Sr₂PdTeO₆ (C2/m) / DFT-r2SCAN / strongest infrared line 634 cm-1 / strongest infrared line's intensity 1403 km/mol / total infrared intensity 6564 km/mol / highest polar longitudinal frequency 729 cm-1
Zn3Mo2O9 (P21/m) / DFT-r2SCAN / strongest infrared line 875 cm-1 / strongest infrared line's intensity 1322 km/mol / total infrared intensity 8947 km/mol / highest polar longitudinal frequency 1005 cm-1
yavapaiite-type BaGe(PO₄)₂ / DFT-r2SCAN / strongest infrared line 966 cm-1 / strongest infrared line's intensity 2243 km/mol / total infrared intensity 8908 km/mol / highest polar longitudinal frequency 1221 cm-1
Al₄VO₇ (Cmcm) / r²SCAN+U and HSE06 / strongest infrared line 760 cm-1 / strongest infrared line's intensity 1330 km/mol / total infrared intensity 7899 km/mol / highest polar longitudinal frequency 970 cm-1
Mn₂InCr₃Se₈ (R3̄m) / r²SCAN and HSE06 / strongest infrared line 251 cm-1 / strongest infrared line's intensity 1203 km/mol / total infrared intensity 2429 km/mol / highest polar longitudinal frequency 281 cm-1
La₄N₂TeSe₂ (C2/m) / r²SCAN+rVV10 and r²SCAN / strongest infrared line 436 cm-1 / strongest infrared line's intensity 3108 km/mol / total infrared intensity 8716 km/mol / highest polar longitudinal frequency 571 cm-1
kanonaite (MnAlSiO₅) / r²SCAN+U and HSE06 / strongest infrared line 585 cm-1 / strongest infrared line's intensity 1150 km/mol / total infrared intensity 6220 km/mol / highest polar longitudinal frequency 1060 cm-1
BaTiOF₄ (Pbcm) / DFT-r2SCAN / strongest infrared line 512 cm-1 / strongest infrared line's intensity 1197 km/mol / total infrared intensity 4739 km/mol / highest polar longitudinal frequency 860 cm-1
La₂Pd₂O₅ (P4₂/m) / DFT-r2SCAN / strongest infrared line 339 cm-1 / strongest infrared line's intensity 1398 km/mol / total infrared intensity 5874 km/mol / highest polar longitudinal frequency 592 cm-1
BiAsN (Cm) / r²SCAN+rVV10 and r²SCAN / strongest infrared line 175 cm-1 / strongest infrared line's intensity 20.6 km/mol / total infrared intensity 53.6 km/mol / highest polar longitudinal frequency 2385 cm-1
MgCdTe₂ (I4̄2d) / r²SCAN+rVV10 and r²SCAN / strongest infrared line 249 cm-1 / strongest infrared line's intensity 360 km/mol / total infrared intensity 758 km/mol / highest polar longitudinal frequency 273 cm-1
BaCaCoN₂ (C2/m) / r²SCAN and HSE06 / strongest infrared line 500 cm-1 / strongest infrared line's intensity 3389 km/mol / total infrared intensity 6415 km/mol / highest polar longitudinal frequency 734 cm-1
ZrPtGe (F4̄3m) / DFT-r2SCAN / strongest infrared line 211 cm-1 / strongest infrared line's intensity 276 km/mol / total infrared intensity 472 km/mol / highest polar longitudinal frequency 225 cm-1
CaTaAsO₆ (P3̄1c) / DFT-r2SCAN / strongest infrared line 480 cm-1 / strongest infrared line's intensity 3081 km/mol / total infrared intensity 7854 km/mol / highest polar longitudinal frequency 736 cm-1
spinel MgGa₂O₄ (Fd3̄m) / DFT-r2SCAN / strongest infrared line 380 cm-1 / strongest infrared line's intensity 3206 km/mol / total infrared intensity 4308 km/mol / highest polar longitudinal frequency 709 cm-1
KCuO (I4/mmm) / DFT-r2SCAN / strongest infrared line 606 cm-1 / strongest infrared line's intensity 366 km/mol / total infrared intensity 555 km/mol / highest polar longitudinal frequency 639 cm-1